Computed values

formula; case; functional; remark; Hf 4f7/2 CLS relative to the substrate component [eV]; initial-state contribution to the substrate-referenced hafnium 4f7/2 binding-energy shift [eV]; final-state component of the Hf 4f7/2 CLS (referenced to the substrate line) [eV]
surface-hydroxylated m-HfO2(-111) (2.3 OH_t and 2.3 OH_br per nm²); "surface Hf atom (bonded to 6 O, and to O of the adsorbate; 1.8 Å below the adsorbate-free surface's top heavy atom) beside the adsorbed product of the step O-MoF5* + H2O → O-MoF4(OH)* + HF (earlier: MoF6 binds at O-H and loses F as HF), surface coverage 0.76 nm⁻²"; r2SCAN ΔSCF on r2SCAN+rVV10 geometries; "its lab check passed, but had no case like this; the product may have lower forms; less sure for a transition metal in a compound"; 0.16; 0.06; 0.10